Calculated properties

Crystal	System	Theory	Remark	Result
GaN(0001) with 75% of a monolayer of Cl, counted per top Ga atom	recoil ejection of Cl from the surface, single recoil event of 4.642 eV, outermost Cl knocked outward at 0° to the surface normal, 1 Cl-Ga bond to the substrate, 1.05 nm² supercell at 0 K	r2SCAN molecular dynamics	-	local magnetic moment in the atomic spheres of the Cl at 10.46 fs 0.00 Bohr magnetons; local magnetic moment in the atomic spheres of the Cl at 23.32 fs 0.00 Bohr magnetons; local magnetic moment in the atomic spheres of the Cl at 38.99 fs 0.00 Bohr magnetons; local magnetic moment in the atomic spheres of the Cl at 55.83 fs 0.00 Bohr magnetons; local magnetic moment in the atomic spheres of the Cl at 75.48 fs 0.39 Bohr magnetons
H-terminated Si0.5Ge0.5(100)-(2×1), one H per dimer atom, with Cl replacing H at 1.6 nm⁻²	recoil ejection of Cl from the surface, single recoil event of 4.993 eV, outermost Cl knocked outward at 0° to the surface normal, 1 Cl-Si bond to the substrate, 1.22 nm² supercell at 0 K	r2SCAN molecular dynamics	-	local magnetic moment in the atomic spheres of the Cl at 10.19 fs 0.00 Bohr magnetons; local magnetic moment in the atomic spheres of the Cl at 22.5 fs 0.00 Bohr magnetons; local magnetic moment in the atomic spheres of the Cl at 35.7 fs 0.00 Bohr magnetons; local magnetic moment in the atomic spheres of the Cl at 53.3 fs 0.30 Bohr magnetons; local magnetic moment in the atomic spheres of the Cl at 77.5 fs 0.43 Bohr magnetons
initially clean Al(111) with 1.2 Cl atoms added per nm²	recoil ejection of Cl from the surface, single recoil event of 4.799 eV, outermost Cl knocked outward at 0° to the surface normal, 1 Cl-Al bond to the substrate, 0.83 nm² supercell at 0 K	r2SCAN molecular dynamics	the fragment may still share charge with the slab where its flight was stopped	local magnetic moment in the atomic spheres of the Cl at 10.26 fs 0.00 Bohr magnetons; local magnetic moment in the atomic spheres of the Cl at 22.32 fs 0.00 Bohr magnetons; local magnetic moment in the atomic spheres of the Cl at 36.21 fs 0.00 Bohr magnetons; local magnetic moment in the atomic spheres of the Cl at 49.36 fs 0.00 Bohr magnetons; local magnetic moment in the atomic spheres of the Cl at 67.1 fs 0.25 Bohr magnetons; local magnetic moment in the atomic spheres of the Cl at 83.32 fs 0.32 Bohr magnetons
Cl-covered monoclinic HfO2(-111) with 2.3 terminal (on-top) and 6.9 bridging Cl per nm²	recoil ejection of Cl from the surface, PKA: Cl with 3 Cl–Hf bonds to the surface, depth from topmost atom: 0.47 Å, E_PKA = 5.999 eV, direction: outward normal, cell: 1.31 nm², temperature: 0 K, one trajectory	r2SCAN molecular dynamics	the fragment may still share charge with the slab where its flight was stopped	local magnetic moment in the atomic spheres of the Cl at 9.34 fs 0.00 Bohr magnetons; local magnetic moment in the atomic spheres of the Cl at 19.93 fs 0.00 Bohr magnetons; local magnetic moment in the atomic spheres of the Cl at 32.05 fs 0.00 Bohr magnetons; local magnetic moment in the atomic spheres of the Cl at 43.55 fs 0.00 Bohr magnetons; local magnetic moment in the atomic spheres of the Cl at 59.26 fs 0.00 Bohr magnetons; local magnetic moment in the atomic spheres of the Cl at 76.92 fs 0.00 Bohr magnetons
initially bare TiN(111), ending in Ti, then modified (N replaced by 3 Cl: 1.1 per nm²)	recoil ejection of Cl from the surface, kick along the outward normal to the Cl atom, which has 3 Cl-Ti bonds to the surface and is outermost, 0.93 nm² cell at 0 K, one trajectory after a recoil of 5.44 eV	r2SCAN molecular dynamics	-	local magnetic moment in the atomic spheres of the Cl at 9.78 fs 0.03 Bohr magnetons; local magnetic moment in the atomic spheres of the Cl at 21.14 fs 0.04 Bohr magnetons; local magnetic moment in the atomic spheres of the Cl at 34.5 fs 0.06 Bohr magnetons; local magnetic moment in the atomic spheres of the Cl at 47.62 fs 0.08 Bohr magnetons; local magnetic moment in the atomic spheres of the Cl at 64.46 fs 0.21 Bohr magnetons; local magnetic moment in the atomic spheres of the Cl at 86.91 fs 0.26 Bohr magnetons